Computed values

r²SCAN+rVV10 run on substrate-free ZrO2 film with a thickness of 8 cation layers, cut parallel to the (101) plane of the polar Pca21 crystal, polar axis ∥ c, 1 O removed and 1 NH put in instead at each surface of a 37 Å² cell (remark: not checked against measurements; it may have no barrier to the lower form; only metastable) finished: mean bond length of OH bound to 2 cations (at the polarization's negative face) = 2.25 Å, mean Bader charge of OH bound to 2 cations (at the polarization's negative face) = -0.72 e